{"formula": "HfRu2Sb2", "sg": "I4/mmm", "xc": "WC", "formation energy [eV per atom]": 0.2}
{"formula": "K2MgGeO4", "sg": "I-4", "xc": "vdW-DF-C09", "formation energy [eV per atom]": -2.2}